single Cu adatom on the Cu_0.75Zr_0.25 surface alloy on Cu(111) (alloyed in the top layer only) by transition-state theory on r²SCAN+rVV10 (remark: not checked against measurements; the added element's arrangement is assumed; the prefactor is assumed, and may be tenfold off) -> exchange rate per path with a surface atom at 25 °C 0.44 s⁻¹, exchange rate per path with a surface atom at 100 °C 190 s⁻¹, exchange rate per path with a surface atom at 250 °C 190000 s⁻¹, exchange rate per path with a surface atom at 400 °C 8.5e+06 s⁻¹